crystal; symmetry; system; theory; remark; result
Sn5Ge2Si5; No. 6; aluminum substitutional on silicon (AlSi) (site 4 of 5), 20% Al; HSE; -; D(E) averaged from about 0.4 eV below to about 0.4 eV above EF 0.135 states/eV per atom
ordered In0.5Ga0.5N; No. 26; (010) face, 11.6 Å film; BEEF-vdW; doubtful: it includes the strain energy of another functional's geometry; surface energy γ 1.45 J m-2